DFT results

We ran at 532 nm, r2SCAN carried to HSE06's gap by Miller's rule on LiBrO3·H2O (space group No. 1) (wavelength: 532) and found that its highest phase-matchable effective SHG coefficient at 532 nm is 3.53 pm/V, its squared phase-matched non-linear coefficient over refractive index cubed at 532 nm is 3.188 pm²/V², its powder d_eff (λ = 532 nm) is 3.70 pm/V and its max. d_SHG (all polarizations parallel, λ = 532 nm) is 7.99 pm/V.